Simulation summary

compound; symmetry; theory; remark; E_mix (ref. NiFe and CoFe, both P4/mmm) [meV atom⁻¹]
monoclinic CoNi₂Fe₃; No. 12; PBEsol+SOC; doubtful: the cell and its end members may not have kept one structure; 29.79